First-principles data

PdCo₂RhO₆ (R3), ordering with R3 symmetry, 100% of pairs unlike / PBEsol / maximum local spin moment: 0.431 μB
CsKMoOF5 (Imm2), -2% biaxial strain in the (010) plane / r2SCAN / maximum local spin moment: 0.895 μB / total energy per atom referenced to zero strain: 1.750 meV/atom / average in-plane normal stress (+ tensile, − compressive): -0.452 GPa
CoNi₇Si₂ (I4/mmm) / r2SCAN (remark: not the ground state) / maximum local spin moment: 2.123 μB
Zn₂CrAl₃O₈ (R-3m) / r2SCAN / maximum local spin moment: 2.875 μB
double perovskite Sr₂CrTaO₆, AFM stacking of FM (111) layers / PBEsol / maximum local spin moment: 2.576 μB / energy relative to the FM-initialized state: -64.62 meV per Cr atom
GdAgOSe (P4/nmm) / DD-r2SCANH / maximum local spin moment: 6.939 μB
LiFeHfZrO₆ (R3) / TASK / maximum local spin moment: 4.259 μB
wurtzite MnS / mBEEF (remark: not the ground state) / maximum local spin moment: 4.501 μB [experiment: ordered moment 5 μB (wurtzite, for Mn)]
hematite (Fe₂O₃), [11-20]–[0001] shear strain: +3.38% / r2SCAN / maximum local spin moment: 4.182 μB / total energy per atom referenced to zero strain: 3.041 meV/atom / stress in shear: 2.743 GPa [experiment: unstrained Fe2O3 (α, corundum, R-3c): ordered moment 5 μB (for Fe)]
Pr₂O₂S (P-3m1), +1.5% (11-20) biaxial strain / MGGAC / maximum local spin moment: 1.856 μB
RbErS₂ (R-3m) / AK13 / maximum local spin moment: 2.747 μB
LiFeSn₂O₆ (R3), ↑↑↓ / r2SCAN / maximum local spin moment: 4.097 μB / energy relative to the FM-initialized state: 0.09 meV per Fe atom
ordered VS₀.₅Se₁.₅ (Pmn2₁), +1.5% (001) biaxial strain / HSE06 (remark: doubtful: the run may have ended in a false, metastable or unconverged electronic or spin state) / maximum local spin moment: 1.494 μB
KVSe₂O₈ (C2/m), constrained to the KVS₂O₈ lattice / HSE06 / maximum local spin moment: 1.841 μB
Sr₄CrFeO₆ (C2/m), [001] axis strained uniaxially by -1.6% / r2SCAN / maximum local spin moment: 3.490 μB / total energy per atom referenced to zero strain: 2.139 meV/atom / tension-positive uniaxial stress: -2.589 GPa
BiNi2GaO6 (R3) / HSE06 / maximum local spin moment: 1.704 μB
BaV3O8 (C2/m) / MS0 / maximum local spin moment: 0.916 μB
CaReF₆ (R-3), -2.4% uniaxial deformation along [0001], cell otherwise fixed / PBEsol / maximum local spin moment: 2.349 μB / median photon energy hν for optical transitions: 10.77 eV / total energy per atom referenced to zero strain: 1.659 meV/atom / tension-positive uniaxial stress: -0.648 GPa
KMn₄As₃ (P4/mmm) / HSE06 / maximum local spin moment: 4.406 μB
MoAsO5 (C2/c), at 4 GPa / HSE06 / maximum local spin moment: 0.863 μB
Mo₂V₂STe₇ (P3m1), [0001] axis strained uniaxially by +0.5% / HSE06+D3(BJ) / maximum local spin moment: 1.411 μB
Mg₂CuAs₂O₈ (P-1) / PBEsol+SOC / maximum local spin moment: 0.603 μB / largest absolute orbital contribution to an atom's magnetic moment: 0.093 μB
FeCuC5N6O (I4mm) / PBEsol / maximum local spin moment: 0.627 μB / median photon energy hν for optical transitions: 6.672 eV
Ca₂MnO₃ (Immm) / PBEsol / maximum local spin moment: 4.096 μB